Within PBEsol, perovskite KTaO3 ((111) film at +2% biaxial strain, space group Cm) (remark: not checked against measurements) is found to have a frequency of the lowest optical mode at Γ in the 20-atom cell without LO-TO splitting of 56 cm-1 and a highest zone-centre optical phonon frequency in the 20-atom cell without LO-TO splitting of 888 cm-1.

A Zn atom (with a share of the trapped electrons; neighbours O at 1.93, 2.04 and 2.14 Å; nearest metal In at 2.77 Å; 3.76 Å from the defect) at interstitial H (charge -1; as a hydroxyl; nearest metals Zn at 2.5 Å, Zn at 2.7 Å, In at 2.8 Å, In at 2.8 Å and In at 3.0 Å) in a-InZnO (In:Zn = 1:1) was studied in r2SCAN (remark: such values missed their lab check; a learned potential made the glass; it may ionize in a larger cell; metals trap two of the electrons, and in HSE06 such forms are almost never as stable as charge +1), where its C_Q (e²qQ/h) of ⁶⁷Zn equals 23.1 MHz and its quadrupolar asymmetry equals 0.68.

Within DD-r²SCAN, a La-for-Al substitution next to a Zr-for-Al substitution (La_Al–Zr_Al) in alpha-Al2O3 in R-3c (most favourable atomic arrangement for each defect charge) (remark: the supercell may bias an open shell's anisotropy; not checked against measurements) is found to have a slope of defect formation energy vs. (001) biaxial tensile strain, charge state -1, Fermi level at VBM of -1123 meV/%, a strain sensitivity of the defect formation energy under [100] uniaxial tensile stress, signed minimum over orientations (q = -1, Fermi level at VBM) of -446 meV/% and a formation energy change per unit tensile strain under [100] uniaxial stress, highest value over orientations, q = -1, EF at the valence band maximum of -369 meV/%.

Co diffusion by exchange with a vacancy in NiSi2 in Fm-3m (initial configuration Co on Si site plus V(Si), ground-state pair has Co shifted to the Ni site) was studied in RPBE on r²SCAN geometries (remark: the same calculation in r2SCAN missed its lab check; an upper bound), where its activation energy of diffusion at a fixed vacancy concentration equals 1.43 eV.

The reaction In(CF3COO)2* + F* + CF3COOH(g) → In(CF3COO)3* + HF(g) at a top In atom (originally bonded to 6 F) on InF3 surface with (01-12) orientation (in-plane supercell area: 1.17 nm2) was studied in RPBE//r²SCAN+rVV10 (remark: not checked against measurements; a state may be metastable), where its ΔE_uptake of the ligand equals 1.50 eV.

Ir(hfac)(CO)2 adsorbed on Ir(111) precovered with 7.4 Si per nm² (1.61 nm² cell, hfac: hexafluoroacetylacetonate) was studied in r²SCAN+rVV10//rev-vdW-DF2 (remark: the same calculation in rev-vdW-DF2 missed its lab check on clean surfaces; the surface itself rearranges), where its ΔE_ads (negative for stable adsorption) equals -4.37 eV and its change in E_ads with respect to the pristine surface (positive = less strongly bound) equals -0.76 eV.

Within LC-ωPBE-D3(BJ)/SMD//B3LYP-D4, the aqueous cleavage of the Si-Ge bond of SiH-Ge at a corner of a ten-atom cage cut from silicon and capped with H, as on a (111) face, with Si elsewhere (a cluster model of SiGe) by water (in neat water with 3 additional explicit waters, associative route) (remark: this method missed its lab check; the change with temperature is unreliable; rough, as its top isn't a saddle; ωB97M-V's barriers for Ge and SiGe are far above those from measured etch rates) is found to have a log10 k (Eyring, per bond, k in s⁻¹, 80 °C, pure water) of -9.1 and a log10 k (Eyring, per bond, k in s⁻¹, 160 °C, pure water) of -6.4.

the gas-phase dissociation InCl2(NMe2)⁺ → InCl2 + NMe2⁺ (rearranged) was studied in ωB97M-V//ωB97X-D3(BJ) (remark: not checked against measurements), where its dissociation energy D_0 equals 0.12 eV.

An In atom (bonded to 5 O at 2.07 to 2.15 Å) in a-InGaO (In:Ga = 1:2) (defect-free quenched configuration #5) was studied in r2SCAN (remark: such values missed their lab check, which had only other elements; a learned potential made the glass), where its C_Q(¹¹⁵In) equals 275 MHz and its quadrupolar asymmetry equals 0.37.

Within LAK ΔSCF on r²SCAN geometries, the nearest metal to an H on metal at an O vacancy holding one H (charge -1; with two electrons trapped on metals) in low-density amorphous InGaZnO4 (5.24 g/cm³) (remark: not checked against measurements; a learned potential made the glass; without the cell's charged background, about 0.2 eV higher per unit of positive charge; some sites may ionize in a larger cell; most sites are probably less stable than at charge +1) is found to have a Zn 2p ⟨ΔEb⟩ over 12 Zn sites (zero at the mean Zn binding energy of the film without defects) of -0.08 eV, a minimum Zn 2p core-level shift (CLS) across 12 Zn sites, referenced to the mean Zn binding energy in the defect-free film of -0.59 eV, a maximum ΔEB(Zn 2p) over 12 Zn-occupied sites, referenced to the mean for Zn in the defect-free film of 0.54 eV, a Zn 2p core-level binding energy shift relative to the Zn average in the defect-free film, averaged over the 3 sites bonded to 2 O and 1 H of 0.09 eV and a Zn 2p core-level binding energy shift relative to the Zn average in the defect-free film, averaged over the 9 sites bonded to 3 O and 1 H of -0.14 eV.

Within r2SCAN, a substitutional N atom next to a substitutional Sn atom (N_Ge–Sn_Ge) in Ge (μ_tot(q = 0) = 1 μB, μ_tot(q = -1) = 0 μB) (remark: from an extrapolated curve; such values missed their lab check) is found to have a relaxation energy in charge state 0, from the equilibrium geometry of charge state -1 of 0.49 eV.

A Cl-for-O substitution next to a Nb-for-Zr substitution (Cl_O–Nb_Zr) in monoclinic ZrO2 (charge -1, spin 1/2, on the O site with 3 Zr at a mean 2.09 Å, about C1 symmetry, nucleus: Zr with 6 O at 2.03 to 2.26 Å and 1 Cl at 2.61 Å, 3.62 Å from the atom with the most spin) was studied in PBEsol on HSE06 geometries, where its Voronoi spin population of the atom equals 0.003 electrons.

Within PBEsol on HSE06 geometries, vanadium (V, which isn't a vacancy) on Hf's site in monoclinic HfO2 in P21/c (charge 0, spin 1/2, about C1 symmetry, nucleus: O with 3 Hf at 2.14 to 2.25 Å and 1 V at 2.18 Å, 2.18 Å from the atom with the most spin) is found to have an isotropic ¹⁷O HFCC of 2.66 MHz, an anisotropic ¹⁷O hyperfine coupling constant b (A∥ = a + 2b) of -2.75 MHz, a ¹⁷O CQ of -1.80 MHz and a Voronoi spin population of the atom of 0.007 electrons.

the reaction Al(hfac)Cl* → Al(hfac)* + Cl* on Al/Cu-terminated θ-CuAl2(101) (hfac: hexafluoroacetylacetonate) was studied in harmonic transition-state theory on RPBE//rev-vdW-DF2, where its log10 kf(200 °C) in s⁻¹ equals 7.9, its log10 kf(300 °C) in s⁻¹ equals 8.7, its log10 kf(400 °C) in s⁻¹ equals 9.4 and its log10(k_rev/s⁻¹) at 300 °C, per site at unit coverages equals 10.9.

A Zn atom (bonded to 5 O; 3.95 Å from the defect) at interstitial H (charge -1; as a hydroxyl; nearest metals Zn at 2.5 Å, Zn at 2.7 Å, In at 2.8 Å, In at 2.8 Å and In at 2.9 Å) in a-InZnO (In:Zn = 5:1) was studied in r2SCAN (remark: not checked against measurements; a learned potential made the glass; it may ionize in a larger cell; metals trap two of the electrons, and in HSE06 such forms are almost never as stable as charge +1; without the cell's charged background, about 0.2 eV higher per unit of positive charge; with the core hole its sign may differ), where its initial-state ΔBE(Zn 1s) vs. the Zn mean in the defect-free film equals 0.34 eV and its Zn 1s binding energy shift without final-state effects, relative to the same atom in the absence of the defect equals 0.23 eV.

Within r²SCAN with HSE06 band edges, Ni on Dy's site in Dy2O3 in Ia-3 (on the 8a site with 6 O neighbours at a mean 2.28 Å) (remark: less sure for a partly filled d or f shell; the host's gap may be too narrow; this method missed its lab check) is found to have a (1-/2-) charge transition level above the VBM of 4.72 eV, a (1-/2-) charge transition level below the CBM of 0.73 eV, a (2-/3-) charge transition level above the VBM of 5.10 eV and a (2-/3-) charge transition level below the CBM of 0.35 eV.

Within HSE06 on r²SCAN geometries, a Zn atom (bonded to 3 O; to 4 O without the defect; 2.49 Å from the defect) at an O vacancy holding one H (charge +1; as H on metal; the missing O was bonded to 5 Zn; nearest metals Zn at 1.9 Å, Zn at 2.0 Å, Zn at 2.1 Å, Zn at 2.4 Å and Zn at 2.5 Å) in amorphous In-Zn oxide (In:Zn = 1:2) (remark: such values missed their lab check; a learned potential made the glass) is found to have a C_Q (e²qQ/h) of ⁶⁷Zn of 54.6 MHz.

Within r²SCAN+rVV10, the etch step *GaF + *NH + HF(g) → *GaF-F + *NH-H (HF splitting its H-F bond over GaF and NH) on GaN(10-10) with each surface Ga terminated by one F and each surface N by one H (lateral cell size: 0.99 nm²) is found to have a change in zero-point energy from the adsorbed reactant to the transition state of -0.09 eV, a ΔE_ZPE of the transition state vs. separated reactants of -0.01 eV, a ΔZPE for reactant adsorption of 0.08 eV and a ZPE correction to the reaction energy (separated reactants → product) of 0.12 eV.

Within r²SCAN+rVV10, the band of the Si-C stretch of CH3 bonded to Si (the lower in wavenumber of 2 such; one mode per cell) at the reacting site after the step N-H* + SiMe2(NMe2)2 → N-SiMe(NMe2)2* + CH4 on β-Si3N4(0001) with 6.0 NH2 and 6.0 NH per nm² (1.5 nm² cell) (remark: not checked against measurements; the product may have lower forms) is found to have an out-of-plane IR intensity per cell of 4.5 km/mol.

The Nb–vacancy pair (Nb_Ta–V_Ta) in Ta in Im-3m (in the lowest-energy configuration along its migration path) was studied in r2SCAN (remark: a rival form or path lies close; the same calculation in PBEsol missed its lab check), where its lowest principal elastic dipole moment (positive sign: defect expands the lattice) equals -10.8 eV, its intermediate principal elastic dipole component (sign convention: positive = expansive) equals -10.0 eV and its highest principal component of the elastic dipole tensor, P_max (positive for expansion of the host) equals -10.0 eV.

Within r2SCAN, interstitial Be diffusion in bixbyite Sc2O3 (path: the lowest for long-range travel, charge +2) (remark: not checked against measurements) is found to have a diffusion barrier of 1.65 eV, a migration volume (positive if pressure raises the barrier) of -5.3 Å^3, a minimum ∂Em/∂ε_biax over orientations, (001) plane, tensile strain positive of -9 meV/%, a biaxial strain sensitivity of the activation energy for migration, (001) plane, tension positive, signed maximum over orientations of 114 meV/%, a minimum strain derivative of the migration barrier over orientations, uniaxial stress along [110] (tensile strain positive) of -10 meV/% and a (∂Em/∂ε)_max over orientations, uniaxial stress along [110], tension positive of 97 meV/%.

Within r2SCAN, an O atom (bonded to 2 In and 1 Ga; 2.91 Å from the defect) at interstitial H (charge -1; as a hydroxyl; nearest metals In at 2.6 Å, In at 2.7 Å, Ga at 2.7 Å, In at 2.8 Å and In at 3.0 Å) in In-Ga-Zn oxide (amorphous, 2:1:2 metal atomic ratio) (remark: not checked against measurements; a learned potential made the glass; it may ionize in a larger cell; metals trap two of the electrons, and in HSE06 such forms are almost never as stable as charge +1; includes a lasting rearrangement of the glass; without the cell's charged background, about 0.2 eV higher per unit of positive charge; with the core hole its sign may differ) is found to have an initial-state ΔBE(O 1s) vs. the O mean in the defect-free film of 0.00 eV and an O 1s binding energy shift without final-state effects, relative to the same atom in the absence of the defect of 0.40 eV.

an O vacancy with added H near the interface of amorphous SiO2 on β-Ga2O3(-201) (1.0 Å into the β-Ga2O3 from interface 1) was studied in HSE06 (remark: one site in one model; a metastable level; the passivant doesn't stay bonded at the defect; the defect moves or rebonds away from this site; its depth differs with its charge; this method missed its lab check), where its (+2/+1) trap energy level above the β-Ga2O3 valence band (ET − EV) equals 2.08 eV.

In on Si's site near the interface of Si3N4 on Si(001) (3.9 Å into the Si from interface 1) was studied in HSE06 (remark: one site in one model; a metastable level; this method missed its lab check), where its (+1/0) charge transition level above the Si VBM equals 0.41 eV and its (0/-1) charge transition level above the Si VBM equals 0.18 eV.